Computed values

Compound, Space group, System, Functional, Result, observed
cobalt blue (CoAl₂O₄), -, in the CoNi₂O₄ lattice, LDA, magnetic moment 0.43 μ_B/atom, -
L10 PtPd, -, "-1.5% biaxial strain in (001), no Poisson relaxation", PBEsol, DOS within ~0.2 eV of EF 1.751 states/eV per atom; elastic strain energy 12.11 meV per atom; average in-plane stress (tensile positive) -8.718 GPa, -
beta-Ge₃N₄, -, ε_biax = -0.5% in the (0001) plane, HSE06, theoretical Eg (direct) 3.347 eV, -
hexagonal K₅NaSe₃, No. 189, -, PBEsol, density 2.376 g/cm^3; mean nearest-neighbour distance 3.052 Å; a 8.861 Å; c-axis length 4.680 Å; average nearest-neighbor distance at the 3-coordinate Na site 2.718 Å, -
monoclinic ZrTiGeSi₃, No. 5, ε_biax = -2% in the (001) plane, LDA, longest Si bond length in the first coordination shell 3.274 Å; perpendicular strain ε⊥ along the (001) normal 0.640 %, -
Sc5InN6, P2/m, "+2% uniaxial strain along [010], other dimensions held", MACE-MPA-0 (machine-learned potential), lowest optical phonon frequency at Γ (imaginary shown as negative) 112.9 cm⁻¹, -
Ta2Al3, P4/m, -, PET-OMat-S (machine-learned potential), ΔHf -0.25 eV per atom, "Ta2Al3 (phase not stated): formation enthalpy -94.6 kJ/mol (298 K, Knudsen effusion mass spectrometry)"
BSb, -, "two-dimensional crystal, +1% in-plane biaxial strain", HSE06@PBE, electron affinity χ 4.04 eV, -